{"formula": "Ba5MgTe5S", "sg": "Cm", "xc": "BEEF-vdW", "remark": "doubtful: it includes the strain energy of another functional's geometry", "formation energy [eV/atom]": -1.68}
{"formula": "BaAg2MnS4", "sg": "I222", "case": "+0.75% shear strain between [001] and [100]", "xc": "PBEsol+DMFT", "largest lasting moment of a d shell in the paramagnet [μB]": 3.310, "largest instantaneous moment of a d shell [μB]": 3.534}
{"formula": "Cu2HgSnS4", "sg": "Aem2, #39", "xc": "PET-OMat-S (machine-learned potential)", "energy relative to the I-42m order [meV/atom]": 58.17}
{"formula": "PbMnWO6", "sg": "P312, #149", "case": "↑↑↓↓ spin order", "xc": "HSE12s", "magnetic moment [μB/atom]": 0.00}
{"formula": "C12H4N2O2", "sg": "P-1, #2", "xc": "HSE06+D3", "computed smallest direct gap [eV]": 1.176}
{"formula": "La2CuO4", "sg": "Cmce", "case": "-1.5% uniaxial strain along [010]", "xc": "PBEsol+DMFT", "largest lasting moment of a d shell in the paramagnet [μB]": 0.806, "largest instantaneous moment of a d shell [μB]": 0.923}
{"formula": "ordered Hg0.25Cd0.75Se0.5Te0.5", "sg": "P3m1, #156", "xc": "GGA-PBEsol", "elastic constant C44 [GPa]": 11.95, "Poisson's ratio (Hill average)": 0.364, "longitudinal speed of sound in a polycrystal [km/s]": 3.195, "transverse speed of sound in a polycrystal [km/s]": 1.479, "elastic Debye temperature [K]": 157.4}
{"formula": "TaW2Se4Te2", "sg": "P3m1, #156", "xc": "PET-MAD-S 1.6 (machine-learned potential)", "remark": "doubtful: it includes the strain energy of another functional's geometry", "formation energy [eV/atom]": -0.50}
{"formula": "Ba2PbTe3", "sg": "P-3m1, #164", "case": "(0001)-plane biaxial strain: +1%", "xc": "r2SCAN meta-GGA", "electron effective mass [m_e]": 0.30}
{"formula": "Sc2SbPO6", "sg": "R3m, #160", "xc": "WC", "volume [Å³/atom]": 14.3}
{"formula": "Ti4MoGeSi2", "sg": "Imm2, #44", "xc": "r2SCAN+SOC", "density of states within about 0.2 eV of the Fermi level [states/eV per atom]": 0.583}
{"formula": "Cd4SSe2Te", "sg": "I-42m", "xc": "r2SCAN meta-GGA", "formation energy [eV/atom]": -0.70}